{"formula": "the gas-phase reaction InF3(thf) → InF3 + THF", "case": "thf: tetrahydrofuran", "xc": "a collision-limit estimate on ωB97M(2)//PBE0-D3(BJ)", "remark": "not checked against measurements", "upper-bound log10 k(p→∞) at 200 °C, with k in s⁻¹": 3.5, "upper-bound log10 k(p→∞) at 300 °C, with k in s⁻¹": 5.9, "upper-bound log10 k(p→∞) at 400 °C, with k in s⁻¹": 7.7}